Simulation summary

ScInAlN$_{3}$ (space group #156) was studied in PW91 (remark: doubtful: it includes the strain energy of another functional's geometry), where its formation energy from the elements equals -1.07 eV per atom. Within PBE+D3(BJ), a 2D sheet of Sb$_{2}$STe$_{2}$ (space group #160) (1 layer) (remark: doubtful) is found to have an E$_{vac}$ − E$_{CBM}$ of 3.93 eV.